diamond cubic Si (space group Fd-3m, cubic), substitutional B paired with Fe in an interstitial position (B_Si–Fe_i), charge 0, spin 3/2, about C3v symmetry, nucleus: Si with 1 B at 2.07 Å and 3 Si at 2.39 Å, 4.33 Å from the atom with the most spin
functional: HSE06
remark: the isotropic part lacks core polarization
²⁹Si A-tensor principal component of least magnitude: -14.4 MHz
²⁹Si principal hyperfine coupling constant (intermediate in magnitude): -14.4 MHz
²⁹Si principal hyperfine coupling constant of largest magnitude: -17.1 MHz